DFT results

formula; symmetry; theory; result
Y6ZnIn2; P-62m; r2SCAN meta-GGA; "saturation magnetic polarisation Js 0.19 T; spin polarisation at the Fermi level 56 %"
CsNa4Br5; C2/m, no. 12; r2SCAN+rVV10; cell volume per atom 30 Å³/atom
C10H8CdN2O2S2; P21/c, no. 14; r2SCAN+rVV10; "nitrogen electric field gradient (Vzz) 4.56 ×10²¹ V/m²; asymmetry parameter of the electric field gradient at N 0.62; absolute value of eQV_zz/h at the nitrogen nucleus 2.25 MHz; highest NQR transition frequency for N 2.04 MHz; cadmium electric field gradient (Vzz) -11.2 ×10²¹ V/m²; asymmetry parameter of the electric field gradient at Cd 0.22"
AgMnS2; P63/mmc, no. 194; r2SCAN meta-GGA; "interband imaginary permittivity ε″ at 3 eV 5.8; interband imaginary permittivity ε″ at 5 eV 6.2"